When Ba2SrTi3O9 [Cmmm] ([100] axis strained uniaxially by +2.4%) is calculated with AM05, the electron effective mass is 0.55 m_0.

We ran PET-OMat-S (machine-learned potential) on Cd5ZnS5Se [P31m] and found that its cell volume per atom is 25.7 Å^3/atom.

When ordered CoSi0.5Ge0.5 [P4/mmm] (+2% [110] uniaxial strain, lateral dimensions fixed) is calculated with DFT-PBEsol, the net magnetization is 0.31 μB/atom.

When Fe3IrNi2B6 [Amm2] is calculated with DFT-PBE, the ρ_calc is 8.896 g/cm³, the mean NN distance is 1.977 Å, the a-axis length is 9.235 Å, the b lattice parameter is 2.974 Å, the lattice parameter c is 7.366 Å and the avg. NN distance at the Ir site (7 neighbors) is 2.213 Å.

When SnCdSeTe [Pmm2] is calculated with PET-MAD-S 1.6 (machine-learned potential), the GH is 15.99 GPa, the modulus of elasticity (Hill average) is 40.60 GPa, the Poisson's ratio (Voigt–Reuss–Hill average) is 0.269, the vL (polycrystal) is 2.874 km s⁻¹, the polycrystalline transverse sound velocity is 1.615 km s⁻¹ and the Debye temperature derived from elastic moduli is 172.9 K.

We ran optB88-vdW on MnFe3 [P4/mmm] (+2% biaxial strain in the (100) plane) and found that its calculated bandgap energy is 0.00 eV.

We ran DFT (r2SCAN) on KFeCl4 (potassium tetrachloroferrate(III)) [P21/c] ((010)-layered antiferromagnetic order) and found that its ρ_calc is 2.255 g/cm³ and its mean NN distance is 2.369 Å.

We ran PET-OMAD-S (machine-learned potential) on ordered Sc0.5Al0.5N [Pna21] (remark: doubtful: it relaxed to a cell whose proportions differ from the given one's by over 8%) and found that its formation enthalpy is -1.61 eV per atom.

We ran DFT-PBE on Er2Mn2Ga3 [Pnma] and found that its a-axis length is 18.37 Å, its b lattice parameter is 4.189 Å and its lattice parameter c is 6.852 Å.

We ran DFT-PBE on HgInGaTe4 [I-4] ((001)-plane biaxial strain: +1.5%) and found that its electron effective mass is 0.08 m_0.

We ran LAK on HfZr2SnO8 [Amm2] and found that its calculated bandgap energy is 3.84 eV.

We ran MS2 on FePd2 [P-3m1] and found that its density of states within about 0.2 eV of the Fermi energy is 0.740 states/eV per atom, its avg. Fermi velocity vF is 4.644 10⁵ m/s, its DOS spin polarization near EF is -62.02 % and its maximum atom-resolved spin moment is 3.191 μB.

When TiSi2O6 [C2] ((001)-plane biaxial strain: +1.5%) is calculated with DFT-PBE (remark: doubtful), the electron effective mass is 4.31 m_0.

When LiBiTi2O6 [R3] ((0001)-plane biaxial strain: -1.5%) is calculated with PET-OMAD-S (machine-learned potential), the energy relative to the unstrained structure is 4.356 meV per atom and the mean in-plane stress σ∥ (positive = tensile) is -4.152 GPa.

We ran HSE06@PBE on ordered Ge0.25Si0.75O2 [P321] ((0001)-plane biaxial strain: +2%) and found that its calculated minimum direct band gap is 6.429 eV.

When In2AlAsSb2 [P3m1] is calculated with DFT-PBEsol (remark: without LO-TO splitting), the ω_max(Γ) is 342 cm-1.